| formula | symmetry | case | method | remark | result |
|---|---|---|---|---|---|
| rock-salt BaTe | - | +0.75% isotropic strain within the (001) plane | r2SCAN | without LO-TO splitting | highest phonon wavenumber at q = 0 (without LO–TO splitting) 96 cm-1 |
| TeS2 | P-3m1, No. 164 | - | HSE06+D3 | doubtful: two programs disagree under rev-vdW-DF2 | ΔE (vs. C2 phase) 119.5 meV atom⁻¹ |
| Cr3Si | Fm-3m, No. 225 | - | r2SCAN | doubtful; without LO-TO splitting | highest phonon wavenumber at q = 0 (without LO–TO splitting) 359 cm-1 |
| Na2ZnSiSe2S2 | C2, No. 5 | - | r2SCAN | - | calculated smallest valence-to-conduction band gap at the same k-point 3.350 eV |